Simulation summary

formula	system	method	result
the gas-phase protolysis RhCl(CO)2 + PH3 → Rh(PH2)(CO)2 + HCl	-	ωB97X-D3(BJ)	distance between the Rh and Cl atoms of the reacting bond in the first reactant 2.24 Å; first-reactant Mayer bond order for the Rh–Cl bond that undergoes reaction 0.84; atomic charge of Rh in the first reactant from Hirshfeld population analysis 0.27 e; second reactant's reacting H–P bond length 1.42 Å; Mayer bond order of the reacting H-P bond in the second reactant 0.98
the reactant complex of the gas-phase protolysis Rh(NH2)Cl2 + NH3 → Rh(NH2)2Cl + HCl	triplet	ωB97X-D3(BJ)	Rh-Cl bond length (bond that breaks during the reaction) 2.27 Å; Mayer bond order of the Rh–Cl bond broken in the reaction 0.89; H-N bond length (bond that breaks during the reaction) 1.02 Å; Mayer bond order of the H–N bond broken in the reaction 0.96; d(Rh–N) for the bond formed by the reaction 2.13 Å; MBO of the Rh–N bond that forms in the reaction 0.46
pre-reaction complex of the gas-phase protolysis Rh(OH)Cl<sub>2</sub> + H<sub>2</sub>O → Rh(OH)<sub>2</sub>Cl + HCl	total electron spin 0	ωB97X-D3(BJ)	Rh-Cl bond length (bond that breaks during the reaction) 2.19 Å; Mayer bond order of the Rh–Cl bond broken in the reaction 1.00; H-O bond length (bond that breaks during the reaction) 0.97 Å; Mayer bond order of the H–O bond broken in the reaction 0.94; d(Rh–O) for the bond formed by the reaction 2.15 Å; MBO of the Rh–O bond that forms in the reaction 0.38
gas-phase ligand exchange Rh(Me-amd)(CO)2 + SiH2Cl2 → RhCl(CO)2 + SiH2ClN(C(CH3)(NCH3))(CH3)	Me-amd: N,N'-dimethylacetamidinate	ωB97X-D3(BJ)	interatomic distance R(Rh-Cl) of the newly created bond in the first product 2.24 Å; Mayer bond index for the Rh-Cl bond formed in the first product 0.84; Hirshfeld partial charge on the Rh atom of the first product 0.27 e; new Si–N bond length in the second product 1.79 Å; Mayer bond order (MBO) of the newly formed Si–N bond in the second product 1.37; partial atomic charge of silicon in the second product (Hirshfeld method) 0.33 e
the gas-phase ligand exchange RhF6 + SiCl4 → RhClF5 + SiCl3F	-	ωB97X-D3(BJ)	interatomic distance R(Rh-Cl) of the newly created bond in the first product 2.37 Å; Mayer bond index for the Rh-Cl bond formed in the first product 0.64; Hirshfeld partial charge on the Rh atom of the first product 0.86 e; new Si–F bond length in the second product 1.58 Å; Mayer bond order (MBO) of the newly formed Si–F bond in the second product 1.18; partial atomic charge of silicon in the second product (Hirshfeld method) 0.42 e